DFT results

Q: What does r2SCAN give for diffusion of interstitial silicon in hexagonal ZrB2 in P6/mmm, No. 191?
A: The magnetic moment of Si (in the lowest state) is 0 μB, the relaxation volume (in the lowest state) is 21.4 Å³, the shortest Si-B distance (in the lowest state) is 2.02 Å and the shortest Si-Zr distance (in the lowest state) is 2.62 Å.